With r²SCAN+rVV10, we obtain for FrPbAt3 [R-3c] a total magnetic moment per atom of 0.00 μB per atom.
With DFT-r2SCAN, we obtain for CuNiTe2 [P-3m1] a total magnetic moment per atom of 0.00 μB per atom.